With ωB97M-V/SMD//B3LYP-D4 with no outer waters, we obtain for aqueous-phase [Ru(C₆H₅O₇)(OH)(H₂O)₂]− (octahedral, doublet, ligand bound by 1 alcohol O and 2 carboxyl O, protonated at carboxyl O; ligand, in any protonation state: citrate) a Wiberg bond order from Ru to the ligand's alcohol O of 0.56, a lowest Wiberg bond order from Ru to the ligand's carboxyl O of 0.34, a highest Wiberg bond order from Ru to the ligand's carboxyl O of 0.41, a Wiberg bond order from Ru to hydroxide of 0.64 and a Wiberg bond order from Ru to water of 0.26.